Simulation summary

transition-state theory on rev-vdW-DF2//r2SCAN+rVV10 run on a-SiO2 with an OH site density of 4.1 sites/nm², benzotriazole adsorbed, cell footprint 1.45 nm² (remark: not checked against measurements; one patch of a glass that a learned potential made; the slab has a lower form) finished: Arrhenius desorption activation energy of the intact molecule at 250 °C = 1.28 eV, lg(k_des/s⁻¹), molecular desorption, T = 150 °C = 3.4, lg(k_des/s⁻¹), molecular desorption, T = 250 °C = 6.4, lg(k_des/s⁻¹), molecular desorption, T = 350 °C = 8.3, lg(k_des/s⁻¹), molecular desorption, T = 450 °C = 9.7
transition-state theory on HSE06-D3(BJ)//r2SCAN+rVV10 run on amorphous Si3N4 surface with 4.3 NH2 nm⁻² and 4.3 NH nm⁻², RuO4 adsorbed on a full inhibitor layer of hexafluoroacetylacetone (enol) (bound by Hhfac + NH2* → C5HO2F6* + NH3; 1.7 per nm²), less one molecule per cell,, cell footprint 1.16 nm² (remark: not checked against measurements; one patch of a glass that a learned potential made; the slab has a lower form; with estimated vibrations) finished: Arrhenius desorption activation energy of the intact molecule at 250 °C = 0.54 eV, lg(k_des/s⁻¹), molecular desorption, T = 150 °C = 8.9, lg(k_des/s⁻¹), molecular desorption, T = 250 °C = 10.2, lg(k_des/s⁻¹), molecular desorption, T = 350 °C = 11.0